According to MACE-MPA-0+D3(BJ) (machine-learned potential), a (10-10)-oriented surface of SnSiC₂ (space group P6₃mc, hexagonal) (slab thickness = 11.6 Å) has an E_surf of 1.33 J/m^2.

According to DFT (PBEsol), a (10-10)-oriented surface of AlN (slab thickness = 13.5 Å) (remark: doubtful: it includes the strain energy of another functional's geometry) has an E_surf of 2.27 J/m^2.